Computed values

formula & symmetry & system & theory & remark & result \\
\hline
RuAl & Pm-3m & (4 4 -1) surface, unreconstructed, vicinal to (110), lowest-energy edge termination in PBEsol at midway chemical potentials, whose least coordinated atom is Al with 7 neighbours, with 0.5 more Al atoms per period than the crystal and its terraces would have & RPBE on rescaled PBEsol geometries & not checked against measurements & specific surface energy (chemical potentials midway between the pure elements' limits) 2.1 J m⁻² \\
a free-standing (010) film of 6 cation layers cut from polar orthorhombic (Pca21) HfO2 & - & polar axis c, bare & LDA on r2SCAN+rVV10 geometries & not checked against measurements & specific surface energy (mean of both faces) 2.1 J m⁻²; relative energy with the bulk monoclinic (P21/c) phase set to zero 632.1 meV per cation; energy of the parent bulk crystal relative to the bulk monoclinic (P21/c) phase 48.6 meV per cation; abs. face-to-face vacuum-level offset 0.00 eV \\
cubic PtAl$_{2}$(211) & #225 & - & optB88-vdW//rev-vdW-DF2 & not checked against measurements; the surface reconstructs far from this termination & specific surface energy 1.5 J m⁻² \\
isolated slab with 8 metal-atom layers built from bulk P42/nmc Hf$_{0.5}$Zr$_{0.5}$O$_{2}$ in the (100) orientation & - & cations ordered in alternating Hf and Zr planes, 2 H$_{2}$O added to each face of the 37 Å² surface cell, Miller indices for a 3.6 × 3.6 × 5.2 Å cell & PBEsol on r2SCAN+rVV10 geometries & the same calculation in r2SCAN+rVV10 missed its lab check & specific surface energy (mean of both faces, relative to the crystal and free H2O at 0 K) 0.1 J m⁻² \\
self-standing TiO$_{2}$(100) film of 6 cationic layers derived from the bulk brookite structure & - & Miller indices referred to a 9.2 × 5.4 × 5.1 Å cell, NH substituted for O, 1 per 28 Å² surface cell on each side & PBEsol on r2SCAN+rVV10 geometries & not checked against measurements & specific surface energy (mean of both faces, relative to the crystal and free NH3 and H2O at 0 K) 1.6 J m⁻²; ΔE$_{rxn}$ of the bare slab with NH$_{3}$, evolving H$_{2}$O, per O exchanged for NH (negative if exothermic) 1.099 eV \\
a free-standing (010) film of 8 cation layers cut from polar orthorhombic (Pca21) ZrO2 & - & polar axis c, with 2 × (O replaced by 2 F) on each face per 27 Å² cell & r2SCAN+rVV10 & not checked against measurements & specific surface energy (mean of both faces, relative to the crystal and free HF and H2O at 0 K) -1.1 J m⁻²; formation energy relative to bulk monoclinic P21/c and gas-phase HF and H$_{2}$O at 0 K -196.2 meV per cation; energy of the parent bulk crystal relative to the bulk monoclinic (P21/c) phase 34.8 meV per cation; reaction energy ΔE$_{r}$ of the pristine film with HF, releasing H$_{2}$O, per O replaced by 2 F (negative if favourable) -2.675 eV; abs. face-to-face vacuum-level offset 0.00 eV; IE shift vs. bare film (from bulk E$_{v}$, avg. of both faces) 0.28 eV \\
12-cation-layer free-standing (100) slab of NaCl-type MgO (Fm-3m) & - & uncovered surfaces & one-shot HSE06 on r2SCAN+rVV10 orbitals and geometries & not checked against measurements & specific surface energy (mean of both faces) 1.0 J m⁻²; energy relative to the bulk rock salt (Fm-3m) phase 89.3 meV per cation \\
MoSi$_{2}$ & - & (2 1 $\bar{3}$) free surface, C11b structure, unreconstructed, vicinal to (110) & RPBE on rescaled PBEsol geometries & not checked against measurements & specific surface energy 2.2 J m⁻² \\
trigonal Ni$_{2}$Al$_{3}$(10$\bar{1}$1) & #164 & outer planes as cut: Ni/Ni/Al/Al2 at depths of 0.0/0.1/1.4/1.5 Å, axes: 4.0 × 4.0 × 4.9 Å & rev-vdW-DF2 & not checked against measurements & specific surface energy (at mid-range chemical potentials) 3.0 J m⁻²; specific surface energy (Al-poor limit) 2.8 J m⁻²; specific surface energy (Al-rich limit) 3.2 J m⁻² \\
orthorhombic PtSi(001) & #62 & outer planes as cut: Si/Si/Pt/Pt at depths of 0.0/1.0/1.7/2.3 Å, axes: 5.7 × 3.6 × 6.0 Å & optB88-vdW//rev-vdW-DF2 & not checked against measurements & specific surface energy (at mid-range chemical potentials) 1.9 J m⁻² \\
(10$\bar{1}$0)-cut slab of B4 (wurtzite, P63mc) GaN with 6 cationic layers and vacuum on both sides & - & 1 adsorbed NH$_{3}$ per face in a 2×1 cell (33 Å²) & PBEsol on r2SCAN+rVV10 geometries & not checked against measurements & specific surface energy (mean of both faces, relative to the crystal and free NH3 at 0 K) 0.8 J m⁻²; excess energy over bulk wurtzite (space group P63mc) and isolated NH$_{3}$ at 0 K 139.6 meV per cation; average adsorption energy E$_{ads}$ per NH$_{3}$ molecule, referenced to the clean slab (negative if favourable) -1.977 eV \\
unsupported ultrathin film of alpha-phase Al$_{2}$O$_{3}$ (corundum, R$\bar{3}$c) consisting of 8 cation layers parallel to (0001) & - & 2 adsorbed HF per face per 20 Å² surface unit cell, indices based on a 4.8 × 4.8 × 13.0 Å unit cell & PBEsol on r2SCAN+rVV10 geometries & not checked against measurements & specific surface energy (mean of both faces, relative to the crystal and free HF at 0 K) -0.7 J m⁻²; relative energy (bulk R$\bar{3}$c corundum plus free HF at 0 K taken as zero) -112.7 meV per cation; average adsorption energy E$_{ads}$ per HF molecule, referenced to the clean slab (negative if favourable) -1.580 eV \\
cubic CoSi$_{2}$(311) & #225 & outer planes as cut: Co/Si/Si/Co at depths of 0.0/0.4/1.2/1.6 Å & r2SCAN+rVV10//rev-vdW-DF2 & not checked against measurements & specific surface energy (at mid-range chemical potentials) 2.9 J m⁻² \\
Ru & P63/mmc & (20-23) surface, unreconstructed, terrace ending in a close pair of planes, vicinal to (10-11), lowest-energy edge termination in PBEsol, whose least coordinated atom is Ru with 7 neighbours & r2SCAN+rVV10 on rescaled PBEsol geometries & not checked against measurements & specific surface energy 3.7 J m⁻² \\
unsupported ultrathin film of alpha-phase Ga$_{2}$O$_{3}$ (corundum, R$\bar{3}$c) consisting of 6 cation layers parallel to (01$\bar{1}$2) & - & hkl relative to a 5.0 Å × 5.0 Å × 13.4 Å cell, unpassivated & one-shot HSE06 on r2SCAN+rVV10 orbitals and geometries & not checked against measurements & specific surface energy (mean of both faces) 1.4 J m⁻²; energy relative to the bulk β (C2/m) phase 458.9 meV per cation; energy of the crystal that it was cut from relative to the bulk β (C2/m) phase 72.4 meV per cation \\
4-cation-layer free-standing (100) slab of NaCl-type ZnO (Fm-3m) & - & uncovered surfaces & PBEsol on r2SCAN+rVV10 geometries & not checked against measurements & specific surface energy (mean of both faces) 0.7 J m⁻²; relative energy (bulk P63mc wurtzite taken as zero) 435.9 meV per cation; energy of the crystal that it was cut from relative to the bulk wurtzite (P63mc) phase 226.5 meV per cation; abs. face-to-face vacuum-level offset 0.00 eV \\
free-standing (110) film of 16 cation layers cut from zinc blende (F-43m) AlN & - & hkl relative to a 4.4 Å × 4.4 Å × 4.4 Å cell, unpassivated & one-shot HSE06 on r2SCAN+rVV10 orbitals and geometries & not checked against measurements & specific surface energy (mean of both faces) 2.5 J m⁻²; relative energy (bulk P63mc wurtzite taken as zero) 309.6 meV per cation; energy of the crystal that it was cut from relative to the bulk wurtzite (P63mc) phase 51.4 meV per cation \\
hexagonal TaSi$_{2}$(10$\bar{1}$2) & #181 & outer planes as cut: Si/TaSi/Ta/TaSi at depths of 0.0/0.4/0.8/1.3 Å & optB88-vdW//rev-vdW-DF2 & not checked against measurements & specific surface energy (at mid-range chemical potentials) 2.5 J m⁻² \\
cubic CoSi(201) & #198 & outer planes as cut: Co/Co/Si/Si at depths of 0.0/0.2/0.3/0.6 Å & RPBE//rev-vdW-DF2 & not checked against measurements & specific surface energy 2.3 J m⁻² \\
a free-standing (100) film of 5 cation layers cut from rutile (P42/mnm) SnO2 & - & bare & one-shot HSE06 on r2SCAN+rVV10 orbitals and geometries & not checked against measurements & specific surface energy (mean of both faces) 1.3 J m⁻²; energy with the rutile-structured bulk (P42/mnm) taken as zero 508.9 meV per cation \\
tetragonal CuAl$_{2}$(111) & #140 & outer planes as cut: Cu2/Al/Al2/Al at depths of 0.0/0.2/0.8/1.4 Å, axes: 6.0 × 6.0 × 4.9 Å & optB88-vdW//rev-vdW-DF2 & not checked against measurements & specific surface energy (at mid-range chemical potentials) 1.4 J m⁻² \\
HfSi & Pnma & (110) surface, outer planes as cut: Hf/Hf/Si/Si at depths of 0.0/0.5/0.9/1.2 Å, axes: 6.9 × 3.8 × 5.2 Å & RPBE//rev-vdW-DF2 & not checked against measurements & specific surface energy (at mid-range chemical potentials) 2.1 J m⁻² \\
cubic W & #229 & (3 2 $\bar{1}$) free surface, vicinal to (110), no surface reconstruction & RPBE on rescaled PBEsol geometries & not checked against measurements & specific surface energy 3.3 J m⁻² \\
hexagonal Pd$_{2}$Si(10$\bar{1}$0) & #189 & outer planes as cut: Pd/Si/Pd/Pd2Si at depths of 0.0/0.3/0.7/2.2 Å & optB88-vdW//rev-vdW-DF2 & not checked against measurements & specific surface energy 1.6 J m⁻² \\